Simulation summary

1. TiW3 (No. 71), (010) face, 4.4 Å slab: PBEsol E_vac − E_F 4.63 eV
2. Cu3NbS2Te2 (Cmm2), P substituting for S, 1 in 8: r²SCAN+rVV10 substitution energy 1.82 eV